According to PBEsol+DMFT, the intermetallic Fe2Co2Ni(110) surface in I4mm, no. 107 (slab thickness = 3.5 Å) has a largest lasting moment of a d shell in the paramagnet of 2.783 μB and a largest instantaneous moment of a d shell of 2.906 μB.
At the r²SCAN level, intermetallic YMgZn11 in C2/m, no. 12 (intermediate defect pair) shows a shortest distance between the two Mg atoms of 3.654 Å.
According to GGA-PBEsol, a thin film exposing the (10-10) face of intermetallic SrPtZn (about 12 Å thick, orientation given in the ordered crystal's axes, with calcium in place of the outermost strontium) has a work function of 2.8 eV.
According to GGA-PBEsol, the WSTe(001) surface in F-43m, no. 216 (slab thickness = 5.1 Å) has a surface energy of 0.6 J/m2.